First-principles data

* amorphous HfO2 film surface with an areal OH density of 6.7/nm², reaction [C2H5O]* + Hf(NEtMe)4 → NEtMe* + [C2H5O]Hf(NEtMe)3 (Hf(NEtMe)4 = tetrakis(ethylmethylamido)hafnium) at a full inhibitor layer of ethanol (bound by EtOH + OH* → C2H5O* + H2O; 5.9 per nm²), less one molecule per cell,, supercell area 1.19 nm², p_gas = 10 Pa: transition-state theory on rev-vdW-DF2//r2SCAN+rVV10 (remark: not checked against measurements; crowded by its periodic images; from a constrained structure, not a true saddle; one patch of a glass that a learned potential made; the separated products may be too high; with estimated vibrations) log10(r_net / s⁻¹) per site at 150 °C, competing reactions neglected -21.4, log10(r_net / s⁻¹) per site at 250 °C, competing reactions neglected -18.2, log10(r_net / s⁻¹) per site at 350 °C, competing reactions neglected -16.0
* bare TiN(100) surface, dicarbonyl(methylcyclopentadienyl)(nitrosyl)molybdenum adsorbed on a full inhibitor layer of aniline (bound by aniline → C6H6N* + ½ H2; 4.5 per nm²), less one molecule per cell,, 1.78 nm² supercell: rev-vdW-DF2//r2SCAN+rVV10 (remark: not checked against measurements; its electronic state is in doubt) ΔE_ads for the molecularly adsorbed state (negative = stable) -0.66 eV